DFT results

chlorinated monoclinic HfO2(-111) holding 2.3 terminal Cl atoms and 6.9 bridging Cl atoms per nm², etch step *HfCl3 + *O + HF(g) + H2O(g) → *HfCl3-F + *O-H + H2O(g) (HF splitting its H-F bond over HfCl3 and O, with H2O as the proton's relay), 1.31 nm² surface cell; r2SCAN+rVV10 (remark: includes the strain of a crowded layer; the saddle covers only a later part of the step); atomic charge of the reacting Hf atom at the transition state from Bader analysis 2.69 e; atomic charge of the reacting F atom at the transition state from Bader analysis -0.74 e
(100) HfF4, ligand transfer F* + SiHCl(CH3)2 → Cl* + SiHF(CH3)2, which hands Cl to a top Hf atom (originally bonded to 6 F), 1.52 nm² surface cell; r2SCAN+rVV10; atomic charge of the reacting Hf atom at the transition state from Bader analysis 2.89 e; atomic charge of the reacting F atom at the transition state from Bader analysis -0.79 e; atomic charge of the reacting Si atom at the transition state from Bader analysis 2.87 e; atomic charge of the reacting Cl atom at the transition state from Bader analysis -0.64 e
α-cristobalite SiO2(101) surface with a single-silanol density of 4.9 nm⁻², reaction O-Hf(NEtMe)3* + MeOH → O-Hf(NEtMe)2(OMe)* + HNEtMe (co-reactant's ligand exchange; following O-H* + Hf(NEtMe)4 → O-Hf(NEtMe)3* + HNEtMe; the grafted Hf is bonded to one O and one OH of the surface), 1.63 nm² surface cell; r2SCAN+rVV10; Bader partial charge of the reacting hafnium atom at the transition state 2.57 e; Bader partial charge of the reacting nitrogen atom at the transition state -1.25 e
monoclinic ZrO2(-111) with a bridging hydroxyl coverage of 4.5 OH/nm², reaction O-Hf(NEtMe)3* + H2O → O-Hf(NEtMe)2(OH)* + HNEtMe (co-reactant's ligand exchange; following O-H* + Hf(NEtMe)4 → O-Hf(NEtMe)3* + HNEtMe; the grafted Hf is bonded to two O of the surface), 1.33 nm² surface cell; r2SCAN+rVV10; Bader partial charge of the reacting hafnium atom at the transition state 2.56 e; Bader partial charge of the reacting nitrogen atom at the transition state -1.25 e; Bader partial charge of the reacting oxygen atom at the transition state -1.23 e; Bader partial charge of the reacting hydrogen atom at the transition state 0.56 e
clean (111) facet of Cu, reaction HfCp(NMe2)3 → Hf(C5H5)(NMe2)2* + NMe2* (HfCp(NMe2)3 = (cyclopentadienyl)tris(dimethylamido)hafnium) at a full inhibitor layer of ethanol (bound by EtOH → C2H5O* + ½ H2; 4.7 per nm²), 1.48 nm² supercell; r2SCAN+rVV10 (remark: a surface atom is drawn up, over an unknown barrier; an unconfirmed saddle; includes a rearrangement of the surface; the inhibitors move aside, over an unknown barrier); atoms-in-molecules (AIM) charge of the reacting Hf atom at the transition state 2.40 e; atoms-in-molecules (AIM) charge of the reacting N atom at the transition state -1.15 e
β-Si3N4(0001) with mixed NH2 (6.0 per nm²) and NH (6.0 per nm²) termination, reaction N-Hf(C5H5)(NMe2)2* + N2H4 → N-Hf(C5H5)(NMe2)(NHNH2)* + HNMe2 (co-reactant's ligand exchange; following N-H* + HfCp(NMe2)3 → N-Hf(C5H5)(NMe2)2* + HNMe2; the grafted Hf is bonded to one NH of the surface), 1.50 nm² surface cell; r2SCAN+rVV10; Bader partial charge of the reacting hafnium atom at the transition state 2.41 e; Bader partial charge of the reacting hydrogen atom at the transition state 0.49 e
clean (10-10) facet of Ru, reaction HfCl4 → HfCl3* + Cl*, 0.92 nm² supercell; r2SCAN+rVV10 (remark: r2SCAN+rVV10's magnetism here may be an artefact); atoms-in-molecules (AIM) charge of the reacting Hf atom at the transition state 1.99 e; atoms-in-molecules (AIM) charge of the reacting Cl atom at the transition state -0.55 e
hydroxylated hexagonal La2O3(0001) (10.0 OH nm⁻²), reaction O-H* + Hf(NMe2)4 → O-Hf(NMe2)3* + HNMe2 (first ligand exchange), 1.20 nm² surface cell; r2SCAN+rVV10; Bader partial charge of the reacting hafnium atom at the transition state 2.58 e; Bader partial charge of the reacting nitrogen atom at the transition state -1.19 e
clean (111) facet of Pt, reaction HfCl4 → HfCl3* + Cl* at a full inhibitor layer of aniline (bound by aniline → aniline*; 1.8 per nm²), 1.67 nm² supercell; r2SCAN+rVV10; atoms-in-molecules (AIM) charge of the reacting Hf atom at the transition state 2.27 e; atoms-in-molecules (AIM) charge of the reacting Cl atom at the transition state -0.57 e
clean (110) facet of W, reaction HfCl4 → HfCl3* + Cl* at a full inhibitor layer of diethyl sulfide (bound by Et2S → C2H5S* + C2H5*; 2.7 per nm²), less one molecule per cell,, 1.48 nm² supercell; r2SCAN+rVV10; atoms-in-molecules (AIM) charge of the reacting Hf atom at the transition state 1.94 e; atoms-in-molecules (AIM) charge of the reacting Cl atom at the transition state -0.64 e
adsorbate-free (010) face of NiSi (Miller indices referred to the Pnma cell with b shortest), reaction HfCl4 → HfCl3* + Cl* at a full inhibitor layer of (dimethylamino)trimethylsilane (bound by SiMe3(NMe2) → SiC5H14N* + ½ H2; 0.9 per nm²), 1.13 nm² supercell; r2SCAN+rVV10 (remark: the slab has a lower form); atoms-in-molecules (AIM) charge of the reacting Hf atom at the transition state 2.11 e; atoms-in-molecules (AIM) charge of the reacting Cl atom at the transition state -0.68 e
clean (100) surface of TiN, reaction Hf(NMe2)3* → Hf(NMe2)2* + NMe2* (further dissociation; following Hf(NMe2)4 → Hf(NMe2)3* + NMe2*; the grafted Hf is bonded to one N of the surface), 1.16 nm² surface cell; r2SCAN+rVV10 (remark: its electronic state is in doubt); Bader partial charge of the reacting hafnium atom at the transition state 1.69 e; Bader partial charge of the reacting nitrogen atom at the transition state -1.21 e